Simulation summary

We ran G0W0@r2SCAN on CaLi2GeO4 [I-42m] and found that its computed excess of the least direct gap over the band gap by G0W0, before the exciton is 0.05 eV.
When NbTi2C [C2/m] is calculated with the RPA on formation and cohesion (on r2SCAN's orbitals), the cohesive energy by the RPA is 6.25 eV per atom.
When Sn4Ni2Co [C2/m] is calculated with DFT (r2SCAN), the bulk modulus is 116 GPa.
When La3BeSi3 [Imm2] is calculated with ab initio molecular dynamics (r2SCAN, at a learned potential's melting point), the volume of the crystal at the calculated melting point, by ab initio dynamics is 24.97 Å³ per atom.